First-principles data

Calculations on CaTiNb2O8 (space group I-4m2) with r²SCAN yield an energy of formation of -2.9 eV/atom.
With GGA-PBEsol, we obtain for Pb2CdSnSe2S2 (space group Pm) (+0.8% biaxial strain in the (100) plane) a calculated band gap of 0.0 eV.
Calculations on tetragonal CsO2 (space group I4/mmm) (-1.2% biaxial strain in the (001) plane) with GGA-PBEsol yield a mean Fermi velocity of 1.033 10⁵ m/s, an energy relative to the unstrained cell of 1.719 meV/atom and a mean in-plane stress, positive in tension of -0.750 GPa.
Calculations on SiH2Br2 (space group C2/c) (at 6 GPa) with HISS (remark: doubtful) yield a hole mass (harmonic mean over directions) of 1.109 m_e.
Calculations on RbKTiCl6 (space group I-4) (on the lattice of RbKZrCl6) with HSE yield a calculated band gap of 3.7 eV.
Calculations on Pb4Hf3O10 (space group I4/mmm) (on the lattice of Ba4Hf3O10) with HSE yield a calculated band gap of 3.1 eV.
With MACE-MPA-0 (machine-learned potential), we obtain for Au2GaSn2 (space group Cmc21) (-2.4% uniaxial strain along [010]) a volume of 25 Å³/atom.
With HSE, we obtain for ZnLuAlSe4 (space group I-4) (at 2 GPa) a calculated band gap of 2.8 eV.
Calculations on YCuPbS3 (space group P21/m) with MS2 yield a calculated band gap of 1.7 eV.
With r²SCAN, we obtain for CuBeSe2 (space group I-42d) (+1% uniaxial strain along [110]) a mean transverse strain of -0.346 %.
With PBEsol+DMFT, we obtain for WMoAs2Br2 (space group P3m1) (-2% biaxial strain in the (0001) plane) a largest lasting moment of a d shell in the paramagnet of 0.000 μB and a largest instantaneous moment of a d shell of 1.711 μB.
With HSE, we obtain for K3NaAg2SbBi (space group Pm) (Pm order with 48% unlike pairs) (remark: doubtful: a label or description may not fit the structure that was computed) a calculated band gap of 1.3 eV.
With rigid-ion Morse (force field), we obtain for Sr2GeO4 (strontium orthogermanate) (space group Fddd) (+1.6% uniaxial strain along [100]) a volume of 17 Å³/atom.
With PET-OMat-S (machine-learned potential), we obtain for Ce3FeSn (space group Pm-3m) an energy of formation of -0.4 eV/atom.
Calculations on CoPt2Pd3 (space group R32) with HSE yield a density of states within about 0.2 eV of the Fermi level of 0.646 states/eV per atom, a spin polarisation near the Fermi level of -69.97 % and a largest spin moment on one atom of 2.529 μB.
With BKS (force field), we obtain for SiO2 (silicon dioxide) (space group P21/c) (-3% biaxial strain in the (001) plane) (remark: doubtful) a mean in-plane stress, positive in tension of -2.302 GPa.